CsLaTc$_2$O$_6$ (space group Fm-3m, #225); r²SCAN+rVV10; V/N: 12.8 Å^3/atom
double perovskite Ba$_2$LuNbO$_6$; r2SCAN; electronic part of the relative permittivity (ε$_{el}$): 4.54; lowest optical phonon frequency at Γ: -28 cm⁻¹; highest zone-centre vibrational frequency including the LO shift: 805 cm⁻¹
PdPt$_2$Cl$_6$ (space group C2/m, #12); HSE06; calculated E$_g$^dir: 2.05 eV
c-Si; r2SCAN; calculated E$_g$^dir: 2.74 eV [experiment: smallest direct gap 3.4 eV (diamond, approximate)]
PdPb$_5$Bi$_2$ (space group I4/m, #87); r2SCAN; V/N: 29.9 Å^3/atom
Na$_4$(O$_2$)(OH)$_2$ (space group I4/mmm, #139); r²SCAN+rVV10; V/N: 11.9 Å^3/atom
ScInO$_3$ (space group R-3, #148); r2SCAN; ρ$_{calc}$: 5.65 g/cc; ΔE vs. competing phases: 37 meV atom⁻¹; atomization energy per atom: 5.81 eV/atom
Hg$_3$Te$_2$Cl$_2$ (space group I2$_1$3, #199); HSE06+D3; formation energy per atom: -0.52 eV/atom
Bi$_2$(PO$_4$)Cl$_3$ (space group P2$_1$/m, #11); HSE06; calculated E$_g$^dir: 3.85 eV
KTl$_2$FeF$_6$ (space group C2/m, #12); r²SCAN+U; formation energy per atom: -2.49 eV/atom
tetragonal RbK2Br3 (space group I4/mmm); HSE06; calculated E$_g$^dir: 5.61 eV
YSnAsP (space group P4/nmm, #129); r2SCAN; V/N: 24.1 Å^3/atom
Cs$_2$AgSbI$_6$ (space group Fm-3m, #225), spin polarisation off; r2SCAN; V/N: 43.6 Å^3/atom
RbCrCl$_3$ (space group P4/mbm, #127); r²SCAN+U+rVV10 fit to orders; magnon bandwidth W from a fit to the energies of magnetic configurations: 96 meV; Weiss temperature θ from a fit to spin-configuration energies: 370 K; D$_{sw}$ (energy-mapping method): 171 meV Å²
Cs3Mo5S10Cl3 (space group P21); r²SCAN+rVV10; formation energy per atom: -1.31 eV/atom
SrRh$_4$P$_3$ (space group P4/mmm, #123); r2SCAN; ρ$_{calc}$: 7.38 g/cc; ΔE vs. competing phases: 21 meV atom⁻¹; atomization energy per atom: 5.20 eV/atom; density of states at the Fermi level: 0.31 per eV per atom